Computed values

MgLaNiSi2 (I-4m2), on the lattice of MgLaPdSi2 by DFT (LDA) -> density of states within about 0.2 eV of the Fermi energy 0.293 states/eV per atom
NaAg4Br5 (I4/mmm), -1.6% biaxial strain in the (001) plane by hybrid DFT (HSE06) -> calculated smallest valence-to-conduction band gap at the same k-point 3.632 eV, E_strained − E_unstrained 2.123 meV atom⁻¹, average in-plane stress (σxx + σyy)/2 (tensile > 0) -0.891 GPa
mercury tin selenide (HgSnSe) (P3m1) by optPBE-vdW -> elastic constant C13 14.04 GPa, elastic constant C33 13.78 GPa, elastic constant C44 7.61 GPa, Poisson's ratio from the Hill-averaged bulk and shear moduli 0.340, polycrystalline longitudinal sound velocity 1.923 km/s, polycrystalline shear wave velocity 0.947 km/s
TiPtNiZn (I-4m2) by DFT (LDA) -> ΔEf -0.7 eV atom⁻¹